DFT results

Crystal	Symmetry	Case	Method	Remark	Result
Rh3GaSb	#156	He interstitial defect	r2SCAN meta-GGA	in a cell of 15 atoms	binding energy of one added He atom -1.36 eV; volume that one added He atom takes up 3.2 Å³
LuHf2Ta4N8	Cmcm	interstitial He	r2SCAN meta-GGA	-	binding energy of one added He atom -0.85 eV; volume that one added He atom takes up 1.7 Å³; change of the cell's net moment with one He atom added 0.00 μB
HfAs2	#62	He interstitial defect	r2SCAN meta-GGA	-	binding energy of one added He atom -2.53 eV; volume that one added He atom takes up 6.6 Å³; change of the cell's net moment with one He atom added 0.00 μB
Y5Ni8Rh4	#119	He interstitial defect	DFT (PBEsol)	-	binding energy of one added He atom -0.76 eV; volume that one added He atom takes up 2.2 Å³; change of the cell's net moment with one He atom added 0.00 μB
Zr3GeN	#63	He interstitial defect	r2SCAN meta-GGA	-	binding energy of one added He atom -2.84 eV; volume that one added He atom takes up 5.1 Å³; change of the cell's net moment with one He atom added 0.00 μB
Ba2Zr7O16	#163	He interstitial defect	r2SCAN meta-GGA	in a cell of 50 atoms	binding energy of one added He atom -0.84 eV; volume that one added He atom takes up 2.2 Å³
Sc3V6C8	P31m	interstitial He	r2SCAN meta-GGA	-	binding energy of one added He atom -1.78 eV; volume that one added He atom takes up 4.6 Å³; change of the cell's net moment with one He atom added 0.00 μB
G-phase Mg6Ni16Si7	-	He interstitial defect	r2SCAN meta-GGA	-	binding energy of one added He atom -1.50 eV; volume that one added He atom takes up 3.4 Å³; change of the cell's net moment with one He atom added 0.00 μB